Simulation summary

ZnS (110) [F4̄3m] on top of Dy₂O₃ (110) [Ia3̄]
functional: r2SCAN+rVV10 with HSE06 band edges
remark: 4f levels left out
valence offset (film less substrate): 1.70 eV
conduction offset (film less substrate): -0.388 eV

K₂O (111) [Fm3̄m] on top of Sr₂TiO₄ (001) [I4/mmm], coincidence cell 2
functional: r2SCAN+rVV10 with HSE06 band edges
valence offset (film less substrate): 1.16 eV
conduction offset (film less substrate): 0.838 eV

GaP (110) [F4̄3m] on top of Cu₃NbS₄ (110) [P4̄3m]
functional: r2SCAN+rVV10 with HSE06 band edges
valence offset (film less substrate): 0.747 eV
conduction offset (film less substrate): 0.382 eV

Pb₂O₃ (100) [P2₁/c] on top of PbZrO₃ (100) [Pbam], coincidence cell 3
functional: r2SCAN+rVV10 with HSE06 band edges
valence offset (film less substrate): -0.982 eV
conduction offset (film less substrate): -2.53 eV